Crystal & Space group & Case & Method & Remark & Result \\
\hline
In-Ga-O in the amorphous phase (In:Ga at. ratio 1:1) & - & In atom (bonded to 6 O at 2.08 to 2.30 Å), pristine, quenched model 6 & HSE06 on r²SCAN geometries & such values missed their lab check, which had only other elements; a learned potential made the glass & ¹¹⁵In C_Q 275 MHz \\
arsenic vacancy with an added chlorine atom near the interface of Al$_{2}$O$_{3}$ deposited on cation-terminated In$_{0.5}$Ga$_{0.5}$As(001) & - & 2.0 Å into In$_{0.5}$Ga$_{0.5}$As from interface 1 (cation-terminated top (001) face of In$_{0.5}$Ga$_{0.5}$As, in contact with Al$_{2}$O$_{3}$) & HISS & one site in one model; the same calculation in HSE06 missed its lab check & trap energy E$_{T}$ − E$_{V}$ for the +2/0 transition, with respect to the In$_{0.5}$Ga$_{0.5}$As valence band 0.81 eV \\
ZnO (zinc(II) oxide) & - & Pd replacing Zn, charge 0, spin 1, about Cs symmetry, nucleus: O with 3 Zn at 1.97 Å and 1 Pd at 2.14 Å, 2.14 Å from the atom with the most spin, mean of 2 alike & PBEsol on HSE06 geometries & - & a$_{iso}$(¹⁷O) -30.6 MHz; ¹⁷O anisotropic HFCC A$_{aniso}$ (A∥ = A$_{iso}$ + 2A_aniso) -13.8 MHz; e²qQ/h for ¹⁷O -2.18 MHz; ∫(ρ↑ − ρ↓) dV over the atom's Voronoi cell 0.187 electrons \\
NbAl3 & I4/mmm & (101) surface, D022 structure, 17.5 Å slab, relaxed in the 1×1 cell, cut between atomic planes 0.87 Å apart, with Al outermost on both sides, on one of the slab's two faces, for the Al atom 0.75 Å below the outermost atom & r2SCAN meta-GGA & r2SCAN probably overstates the clean faces' magnetism & z − z$_{bulk}$ (z along the outward surface normal) 0.00 Å; in-plane displacement from the bulk position 0.10 Å; Bader charge 0.12 e; nearest-neighbour Al-Al distance 2.667 Å \\
cubic boron arsenide & - & complex formed by interstitial H and C replacing As, charge -1, C3v symmetry, atom: the defect's H, with 1 B as neighbours & r2SCAN meta-GGA & further local modes may be missing & largest eigenvalue of the on-site force-constant matrix (all other atoms held fixed) 15.9 eV/Å²; on-site force constant along the intermediate principal axis (all other atoms fixed) 2.76 eV/Å²; smallest eigenvalue of the on-site force-constant matrix with all other atoms held fixed 2.76 eV/Å²; ΔZPE (H − D, harmonic approximation) 67 meV \\
amorphous Al2O3 with 7.2 F per nm² & - & ligand transfer F* + SiCl2(CH3)2 → Cl* + SiFCl(CH3)2, which hands Cl to a top Al atom (originally bonded to 2 O and 2 F), 1.11 nm² cell & HSE06-D3(BJ)//r²SCAN+rVV10 & not checked against measurements; one patch of a glass that a learned potential made; the surface is metastable, as it has a lower form & ΔE$_{min}$ of the bound states found relative to the separated reactants -1.33 eV; E(separated products) − E(most strongly bound state found) 1.09 eV \\
Si vacancy with added H near the interface of SiO$_{2}$ on the polar faces of 4H-SiC & - & 0.7 Å inside 4H-SiC from interface 1, SiO$_{2}$/4H-SiC on the (0001) Si face & r2SCAN meta-GGA & one site in one model; the same calculation in HSE06 missed its lab check & thermodynamic transition level ε(-2/-3) relative to the 4H-SiC valence band maximum 2.33 eV \\
H transfer to the surface (SiH$_{4}$* → SiH$_{3}$* + H*) on the Si-terminated NbSi$_{2}$(10$\bar{1}$2) slab with a preadsorbed I layer of 5.2 atoms nm⁻² & - & A = 1.53 nm² & r²SCAN+rVV10//rev-vdW-DF2 & the same calculation in rev-vdW-DF2 missed its lab check on clean surfaces' barriers; the surface itself rearranges; the layer rearranges into a higher form than its reference, and a lower one may exist & TS energy vs. gas-phase reactant -0.14 eV; ΔΔE_TS (covered − clean, each vs. gas phase) 0.73 eV \\
a shorted capacitor of polar (Pca21) HfO2 (111) between Au(111) electrodes & - & 6 cation planes thick, fcc Au strained to fit the film, abrupt single-domain model, polarization counted from cubic fluorite & PBEsol on r²SCAN+rVV10 geometries & not checked against measurements; the electrode is strained by up to 7.7%; an electrode reconstructed & through-thickness electric field in the film (positive along P, negative against it) -3.5 MV/cm \\
TiSi2 & Fddd & cleavage on the (111) plane, C54 structure, axes b < a < c, cut between atomic planes 0.93 Å apart, with Si outermost on both sides & r²SCAN+rVV10 on r²SCAN geometries & not checked against measurements; r2SCAN probably overstates the clean faces' magnetism & ideal work of separation W$_{sep}$ to create two unrelaxed surfaces 4.86 J m⁻²; maximum traction under rigid separation (estimated at the r2SCAN peak-traction opening) 30.0 GPa \\
HNMe2 adsorbed on bare monoclinic ZrO2(001) & - & intact molecule, surface coverage 0.93 nm^-2 & RPBE-D3//r²SCAN+rVV10 & the surface is metastable, as it has a lower form & E$_{ad}$ (negative values indicate attraction to the surface) -1.33 eV \\
hydrogen-terminated 4H-SiC(0001) with one Si-H bond per top-layer Si atom & - & etch step (*C)Si(OH)3 + H2O(g) + H2O(g) → *CH + H2O(g) + Si(OH)4(g) (H2O breaking the last Si-C back bond, with a second H2O as the proton's relay; once the site has reacted with 2 H2O), in-plane cell area of 0.98 nm² & r²SCAN+rVV10 & on the hexagonally stacked one of this polytype's two terraces & slab valence band maximum (VBM) including surface states, relative to vacuum, before reaction -5.64 eV; slab LUMO energy vs. vacuum before the reaction step -2.83 eV \\